First-principles data

formula & symmetry & system & method & remark & result \\
\hline
V2CGe & P63/mmc & applied [1-100]–[11-20] shear of +3.38% & SevenNet-0 (machine-learned potential) & - & energy relative to the unstrained cell 1.548 meV/atom; shear stress 1.237 GPa \\
AuAgIn3Sn & Pmm2 & at 1.5 GPa & DFT (PBEsol) & - & volume 23 Å³/atom \\
Ta2SiP3 & P-4m2 & - & DFT (PBEsol) & doubtful & resistivity from phonons at 300 K (along c) 84.03 μΩ cm; electron-phonon coupling constant λ 0.522 \\
N2SeS2O2 & C2/c & 0.5 GPa & PET-OMat-S+D3(BJ) (machine-learned potential) & without LO-TO splitting & highest zone-center phonon 1119 cm-1 \\
GaIrS & Pmn21 & - & HSE06 hybrid DFT & - & lowest optical phonon at the zone centre (negative if imaginary) 96.35 cm⁻¹ \\
K2Ba2BiSb & P-4m2 & - & DFT-LDA & - & volume 44 Å³/atom \\
CoYC2 & Amm2 & - & DFT (PBEsol) & - & bulk modulus 183 GPa \\
Cd3SnS2Te2 & P3m1 & at 6 GPa & evGW@r2SCAN & - & theoretical smallest direct gap 1.398 eV \\